1. InGa<sub>6</sub>P<sub>7</sub> (No. 146): MACE-MPA-0 (machine-learned potential) bulk modulus B<sub>0</sub> 79 GPa